Computed values

tetragonal (P42/nmc) Hf0.5Zr0.5O2:Ta,N with Ta at a cation-site fraction of 12.5% and N at an anion-site fraction of 6.25%, no applied stress, one SQS realization with cell contents Hf14Zr14Ta4O60N4 by r²SCAN+rVV10 → volume per cation site 33.32 Å³
GaAl7N8 (#8), Na_Al, ordered alloy, Wyckoff position 2a, coordinated by 4 N at an average distance of 1.90 Å, chemical potentials referenced to the elemental phases by HSE (remark: a lower state may be missing; not checked against measurements) → formation energy with Fermi level in mid gap 5.76 eV, most stable charge with Fermi level in mid gap -2 e, formation energy with Fermi level at valence band top (charge -1) 9.17 eV, formation energy with Fermi level at valence band top (charge -2) 10.99 eV
rock salt magnesium oxide, vanadium-on-magnesium substitution, charge 0, spin 3/2, about Oh symmetry, nucleus: V with 6 O at 2.14 Å, part of the defect and with the most spin by DD-PBE0 on HSE06 geometries (remark: transition-metal guests' couplings missed their lab check; the orbital term is left out, and may be large) → isotropic ⁵¹V hyperfine coupling a -138 MHz, axial ⁵¹V hyperfine coupling b (A∥ = a + 2b) 0.00 MHz
hafnium oxide (#29), V_O–Sc_Hf center, charge +2, spin 1/2, on the O site with 3 Hf at a mean 2.10 Å, about C1 symmetry, nucleus: O with 3 Hf at 2.10 to 2.14 Å, 2.59 Å from the atom with the most spin by r²SCAN on HSE06 geometries (remark: the electron may be partly the host's own) → quadrupole coupling eQVzz/h of ¹⁷O 1.17 MHz, net spin on the atom (in its Voronoi cell) 0.048 electrons
HfSiO4 (I41/amd), Al on Si's site next to Si on Hf's site, in its lowest form at each charge by HSE (remark: not checked against measurements) → change in formation energy at a hydrostatic volume change of -1.5% (charge -1, Fermi level at the valence band top) -80 meV, change in formation energy at a hydrostatic volume change of +1.5% (charge -1, Fermi level at the valence band top) 35 meV, change in formation energy at -2% biaxial strain in the (001) plane (charge -1, Fermi level at the valence band top) -732 meV, change in formation energy at +2% biaxial strain in the (001) plane (charge -1, Fermi level at the valence band top) 444 meV, change in formation energy at -1% strain under uniaxial stress along [100] in the most favourable orientation (charge -1, Fermi level at the valence band top) -188 meV, change in formation energy at +1% strain under uniaxial stress along [100] in the most favourable orientation (charge -1, Fermi level at the valence band top) 66 meV
gas-phase reaction Ir(iPr-amd)3 + H2O → Ir(OH)(iPr-amd)2 + HiPr-amd, iPr-amd: N,N'-diisopropylacetamidinato by ωB97M-V//PBE0-D3(BJ) (remark: not checked against measurements) → Gibbs energy of reaction at 700 K and 1 bar 62 kJ/mol
a single Mg adatom at a close-packed step of Pt(100) by RPBE (remark: the same calculation in r2SCAN+rVV10 missed its lab check on metal adatoms) → adsorption energy at the step's foot, from the free atom (negative if bound) -3.443 eV
hydrogen-terminated silicon (100)-(2×1) with one hydrogen atom at each end of every dimer, band of the C-C stretch of CH bonded to two C and Hf (mixed with the bend of CH bonded to two C and Hf; C-C stretch of CH3 bonded to C; the highest in wavenumber of 3 such; 2 modes per cell) at the reacting site after the step Si-H* + Hf(MeCp)2Me(OMe) → Si-Hf(MeCp)2(OMe)* + CH4, A_cell = 1.2 nm² by r²SCAN+rVV10 (remark: the product may have lower forms) → harmonic wavenumber (intensity-weighted mean) 1524 cm-1, harmonic wavenumber with D in place of H 1484 cm-1
amorphous In-Ga-Zn oxide (In:Ga:Zn = 3:1:2), O atom (bonded to 1 In and 3 Zn; 3.01 Å from the defect) at an O vacancy holding two H (charge +2; as one H on metal and a hydroxyl; the missing O was bonded to 1 In and 2 Zn; nearest metals Zn at 1.9 Å, Zn at 2.0 Å, In at 2.1 Å, In at 3.3 Å and Ga at 3.4 Å) by HSE06 on r²SCAN geometries (remark: such values missed their lab check; a learned potential made the glass; the sign means little, as η is near 1) → quadrupole coupling C_Q of ¹⁷O -2.97 MHz
reaction Ti(CH3)2Cp2* → Ti(CH3)2(Cp)* + (Cp)* on Si/Ti-terminated Ti5Si3(0001) by RPBE//rev-vdW-DF2 (remark: the program warned about an electronic state; the path may rise further; only an estimate, as no saddle converged) → activation barrier from the adsorbed reactant 0.44 eV, energy of the transition state relative to the gas-phase reactant 0.30 eV
SiO2 (amorphous, 4.1 surface F per nm²), O atom (bonded to P, and to Si of the surface) of intact adsorbed BuPO3H2, surface coverage 0.69 nm⁻² by PBEsol ΔSCF on r²SCAN+rVV10 geometries (remark: its lab check passed, but had no case like this; one small patch, and a learned potential made the glass; the surface is metastable, as it has a lower form) → core-level O 1s binding energy (from the vacuum level of the adsorbate-free surface, calibrated to one measured line) 539.30 eV, core-level O 1s binding-energy shift (relative to the substrate's own line) 0.53 eV
m-ZrO2(-111) (bare, then O exchanged for 2 Cl, 3.0/nm²), recoil ejection of Zr from the surface, kick along the outward normal to the Zr atom, which has 4 Zr-O and 2 Zr-Cl bonds to the surface and lies 2.35 Å below the highest atom, 1.33 nm² cell at 0 K, one trajectory after a recoil of 20.5 eV, the departing fragment being the kicked atoms with any ligands that hung on them, less any that have broken away by r²SCAN molecular dynamics (remark: may be off, as the trajectory didn't conserve energy well) → greatest force pulling the departing fragment back 7.87 eV/Å, rise of the departing fragment at the greatest force 0.80 Å
the reaction Ru(CH2CHCHCH2)(PhEt)* → Ru(CH2CHCHCH)(PhEt)* + H* on Ru(0001) precovered with 7.5 NH per nm², 1.59 nm² cell, PhEt: ethylbenzene by optB88-vdW//rev-vdW-DF2 (remark: the same calculation in rev-vdW-DF2 missed its lab check on clean surfaces' barriers; the layer has a lower arrangement that the search missed; the barrier may be far too high, as the path may not begin at the reactant's lowest pose) → energy of the transition state less that on the clean surface, both relative to the gas 2.53 eV
interstitial H near the interfaces of the Si(110)/SiO2/HfO2 stack, d = 0.6 Å into Si from interface 1, upper SiO2/Si(110) face, 1-fold Si coordination for q = +1, 1-fold for q = -1 by HSE (remark: one site in one model) → net spin moment (charge state 0) 1 μB, length of the H atom's shortest bond, to Si (charge state 0) 1.542 Å, intrinsic atomic orbital (IAO) charge of the H atom (charge state 0) -0.16 e, largest Hirshfeld spin of one atom, on Si (charge state 0) 0.22 μB
a 6-layer stack of MoS2 in AbA BcB AbA BcB CaC AbA stacking, sites lettered from the bottom, anions in capitals by rev-vdW-DF2 (remark: not checked against measurements) → valence band maximum relative to the vacuum above -5.619 eV, conduction band minimum relative to the vacuum above -4.728 eV
amorphous 3:1:1 indium-gallium-zinc oxide, 10 non-hydroxyl O atoms (those within 4 Å of the defect) at interstitial H (charge -1; as a hydroxyl; nearest metals Zn at 2.5 Å, In at 2.6 Å, In at 2.6 Å, Ga at 2.6 Å and In at 2.9 Å) by r²SCAN (remark: not checked against measurements; a learned potential made the glass; metals trap two of the electrons, and in HSE06 such forms are almost never as stable as charge +1; includes a lasting rearrangement of the glass; without the cell's charged background, about 0.2 eV higher per unit of positive charge) → mean initial-state O 1s binding-energy shift (relative to the same atoms without the defect) -0.02 eV
gaseous Sn(NMe2)3, name: tris(dimethylamido)tin by binary-encounter-Bethe (BEB) theory on G0W0 levels//ωB97X-D3(BJ) (remark: not checked against measurements) → electron energy at the peak of the ionization cross section 70 eV
Ga2O3 in the amorphous state, O atom (neighbours Ga at 1.81 Å (which has 4 O), Ga at 1.84 Å (4 O), Ga at 1.95 Å (4 O)), defect-free quenched configuration #7, spectral broadening 1 eV, measured ZnO peak used as the energy calibration standard by LAK with a full core hole on r²SCAN geometries (remark: such values missed their lab check; a learned potential made the glass) → onset of the O K-edge absorption (where the cross-section reaches 0.25 Mb) 533.09 eV, centroid of the O K-edge absorption (over 528 to 548 eV) 538.89 eV, peak energy of the O K-edge absorption (1st of 3 peaks) 534.6 eV, peak energy of the O K-edge absorption (2nd of 3 peaks) 535.9 eV, peak energy of the O K-edge absorption (3rd of 3 peaks) 539.1 eV
pristine InP (110) facet, O atom (bonded to O, and to In of the surface) of intact adsorbed O2, surface coverage 0.68 nm⁻² by HSE06 ΔSCF on r²SCAN+rVV10 geometries (remark: not checked against measurements; a bond of the surface opens; less sure, as electrons probably drifted into a level that the hole pulls down) → core-level O 1s binding-energy shift (relative to O bonded to 2 H in gaseous H2O) -4.05 eV
TS geometry for migration of atomic nitrogen into the NbSi2(10-12) surface terminated by Si, 1.0 nitrogen atoms nm⁻², on the path linking the energetically preferred surface and subsurface (to 2.15 Å depth) positions by rev-vdW-DF2 → vibrational frequency of N in the fixed host (lower of two modes across the path) 310 cm⁻¹, vibrational frequency of N in the fixed host (higher of two modes across the path) 723 cm⁻¹
amorphous InGaZnO4 with a surface OH density of 6.9 nm⁻², band of the symmetric Si-Cl stretch of Cl bonded to Si (mixed with the skeletal bend at Si bonded to two Cl, O and Si; the 3rd highest in wavenumber of 3 such; one mode per cell) at the reacting site before the step O-Si(SiCl3)Cl2* + H2O → O-Si(SiCl3)Cl(OH)* + HCl (earlier: Si2Cl6 binds at O-H and loses Cl as HCl; SiCl3 = trichlorosilyl), A_cell = 1.2 nm² by GGA-PBEsol (remark: not checked against measurements; one small patch, and a learned potential made the glass; rough, from few k-points) → infrared intensity (per cell, summed over both in-plane directions) 13 km/mol
CH2C(a) → CHC(a) + H(a) on Al-terminated Al3Ti(110) predosed to a coverage of 10.7 C atoms/nm², lateral cell area: 1.4 nm² by RPBE//rev-vdW-DF2 (remark: not checked against measurements; the surface itself rearranges; the layer rearranges into a lower form than its reference; the layer rearranges into a higher form than its reference, and a lower one may exist; the layer has a lower arrangement that the search missed; may include a further rebuilding of the surface) → reaction energy (each species adsorbed separately) -0.36 eV
ZnEt2 adsorbed on bare 4H-SiC(11-20), coverage 0.93 per nm², intact by r²SCAN+rVV10 (remark: at best metastable, as a reacted form is lower in r2SCAN+rVV10) → deformation energy of the surface 1.15 eV, deformation energy of the adsorbate 3.22 eV, interaction energy of the deformed adsorbate and surface -7.39 eV, nonlocal dispersion term of the adsorption energy -0.58 eV
sellaite (magnesium fluoride), Rh_Mg by HSE (remark: a further charge may be stable; the carriers may be the host's own; a charge may not be stable) → highest stable charge 2 e